{"formula": "NiAg5In4", "sg": "C2/m", "case": "-1.2% biaxial strain in the (001) plane", "xc": "HSEsol", "theoretical energy gap [eV]": 0.00}